PBE gives monoclinic Sb4Bi3Br3 in C2/m (at 4 GPa) a longest Bi–neighbour distance in the first coordination sphere of 3.136 Å and a (V − V_0)/V_0 of -14.05 %.
rev-vdW-DF2 predicts that monoclinic bismuth manganese sulfide (BiMnS3) in C2/m (+0.75% biaxial strain in the (010) plane) has a longest Bi–neighbour distance in the first coordination sphere of 2.781 Å and an ε_⊥ (normal to the (010) plane) of -0.608 %.